Computed values

HSE06 (relaxed in HSE06) run on an O vacancy in amorphous In-Sn oxide (In:Sn = 9:1), 17 sampled sites that can trap electrons, Fermi level at the conduction band minimum (remark: a learned potential made the glass; not checked against measurements) finished: percentage of sites favoring the +2 charge state energetically = 100 %